Calculations on the (101) surface of V2Cr2C3 in C2/m with r2SCAN yield a work function of 4.2 eV.
Calculations on the (100) face of GaAu<sub>8</sub>K<sub>4</sub> in C2/m with r2SCAN yield a work function of 2.9 eV.
Calculations on the (151) surface of LaCu4Si2 in Cmmm with r2SCAN yield a work function of 3.8 eV.
Calculations on the (10-11) face of Tc<sub>3</sub>Th<sub>5</sub> in P6<sub>3</sub>/mcm with r2SCAN+rVV10 yield a work function of 3.1 eV.
Calculations on the (40-3) face of Nb<sub>4</sub>PdCo<sub>2</sub>Se<sub>12</sub> in C2/m (no spin) with r2SCAN+rVV10 yield a work function of 5.6 eV.
With r2SCAN, we obtain for the (112) face of TiAl3-type TlPd<sub>3</sub> in I4/mmm a work function of 4.7 eV.
With r2SCAN, we obtain for the (112) face of ZnNi<sub>2</sub>Tb<sub>2</sub> in Immm (no spin) a work function of 3.4 eV.
With r2SCAN, we obtain for the (113) face of Ni<sub>5</sub>Hf<sub>3</sub> in Cmcm (no spin) a work function of 4.0 eV.
With r2SCAN, we obtain for the (130) face of CuIrHf in Cmcm a work function of 4.1 eV.
Calculations on the (40-3) face of PdNb<sub>2</sub>Te<sub>6</sub> in C2/m with r2SCAN+rVV10 yield a work function of 5.0 eV.
Calculations on the (100) surface of CsCl-type RuSi in Pm-3m with PBEsol yield a work function of 4.6 eV.
With r2SCAN, we obtain for the (130) face of YSi<sub>2</sub> in Cmcm a work function of 3.7 eV. When YSi2 (phase not stated) is measured, the work function is 3.2 eV (thermionic emission).
With r2SCAN+rVV10, we obtain for the (20-3) face of Y<sub>5</sub>S<sub>7</sub> in C2/m a work function of 3.9 eV.
Calculations on the (211) face of CuCoZr in Imma with r2SCAN yield a work function of 4.0 eV.
With r2SCAN, we obtain for the (301) face of Pd<sub>8</sub>Ta in I4/mmm a work function of 4.9 eV.
With r2SCAN+rVV10, we obtain for the (0001) face of Ni<sub>2</sub>Te in P-3m1 (no spin) a work function of 4.2 eV.
Calculations on the (11-20) face of Zn<sub>3</sub>Ni<sub>2</sub>Gd in P6/mmm with r2SCAN yield a work function of 3.9 eV.
With r2SCAN, we obtain for the (321) face of NiCoV<sub>6</sub> in Pm-3 (no spin) a work function of 4.0 eV.
Calculations on the (221) surface plane of thulium rhodium boride TmRh₃B in Pm3̄m, cubic with r2SCAN yield a work function of 4.3 eV.
Calculations on the (21-30) face of NiAs-type CrSb with r2SCAN yield a work function of 4.6 eV.
With r2SCAN, we obtain for the (10-1) face of monoclinic Pt<sub>3</sub>Si a work function of 5.2 eV.
Calculations on the (113) face of GaPd<sub>5</sub>As in P4/mmm with r2SCAN yield a work function of 4.8 eV.
With r2SCAN, we obtain for the (112) face of AlRhTi<sub>2</sub> in I4/mmm a work function of 4.4 eV.
With r2SCAN, we obtain for the (100) face of gamma′-AlCu<sub>3</sub> a work function of 4.9 eV.
Calculations on the (210) face of ZnIrNb in F-43m with r2SCAN yield a work function of 4.3 eV.
With r2SCAN, we obtain for the (151) face of SnRh<sub>3</sub>Mg<sub>2</sub> in Cmmm a work function of 4.3 eV.
Calculations on the (11-2) face of Ga<sub>4</sub>Mn<sub>3</sub> in C2/m with r2SCAN yield a work function of 4.4 eV.
With r2SCAN, we obtain for the (001) face of Hf<sub>3</sub>B<sub>4</sub> in Immm a work function of 3.9 eV.
With r2SCAN, we obtain for the (131) surface of Tb3GaS2 in C2/m a work function of 3.4 eV.
Calculations on the (120) face of InBa<sub>4</sub>I<sub>3</sub> in P2/c with r2SCAN+rVV10 yield a work function of 2.1 eV.
With r2SCAN, we obtain for the (201) face of FeSi-type ZrSb a work function of 4.0 eV.
With r2SCAN, we obtain for the (11-22) face of AlB2-type MnB<sub>2</sub> a work function of 4.8 eV. When MnB2 (P6/mmm) is measured, the work function is 4.13 eV (298 K).